| compound | case | functional | remark | result |
|---|---|---|---|---|
| electron-impact fragmentation of Ta(SiH3)F4 gas into the cation Ta(SiH3)F3⁺ and the atomic anion F⁻ | - | ωB97M-V//ωB97X-D3(BJ) | not checked against measurements | thermochemical threshold at 0 K 9.88 eV |
| non-crystalline SiO2 with 4.1 surface OH groups per square nanometer | HfCl4 adsorbed on a full inhibitor layer of pivalic acid (bound by tBuCOOH + OH* → C5H9O2* + H2O; 2.8 per nm²), less one molecule per cell,, supercell area of 1.45 nm² | HSE06-D3(BJ)//r2SCAN+rVV10 | not checked against measurements; one patch of a glass that a learned potential made; the slab has a lower form | molecular ΔE_ads (negative for binding) -1.29 eV |